Computed values

## Ge, (Bi_{Ge}–S_{Ge}) defect complex, at the measured lattice, charge 0, spin 1/2, about Cs symmetry, nucleus: Ge with 3 Ge at 2.44 to 2.47 Å and 1 S at 2.67 Å, with the most spin
DD-PBE0 on HSE06 geometries results
remark: this charge is never the stable one; sensitive to the k-mesh; the isotropic part lacks core polarization
isotropic ⁷³Ge hyperfine constant: -194 MHz
anisotropic ⁷³Ge hyperfine coupling constant b (A∥ = a + 2b): -13.2 MHz